Mo self-diffusion along the Σ13 (510)[001] symmetric tilt grain boundary in bcc Mo by PBEsol (remark: the same calculation in r2SCAN missed its lab check) -> VFE of Mo 1.27 eV, formation energy of the Mo self-interstitial atom (SIA) 1.42 eV
Mo self-diffusion along the coincidence interface of Mo(110) with Ta-terminated WC-type TaN(0001), commensurate 15:14 interface supercell, rotated 0.4°, TaN strained 1.4%/-0.7% by r²SCAN (remark: this method missed its lab check; an idealized interface) -> VFE of Mo 2.88 eV
Mo self-diffusion along the coincidence interface of Mo(001) with TiN(001), commensurate 8:9 interface supercell, rotated 45°, TiN strained -0.7%/-0.7% by PBEsol (remark: the same calculation in r2SCAN missed its lab check; an idealized interface) -> VFE of Mo 0.47 eV, formation energy of the Mo self-interstitial atom (SIA) 1.70 eV